{"compound": "In4As2NSb", "space_group": "Pm", "method": "DFT (PBE)", "average bond length from As to its 4 closest atoms [Å]": 2.675, "average bond length from N to its 4 closest atoms [Å]": 2.289}
{"compound": "orthorhombic AlIn3AsP2Sb", "space_group": "No. 46", "method": "DFT (r2SCAN)", "average bond length from As to its 4 closest atoms [Å]": 2.604}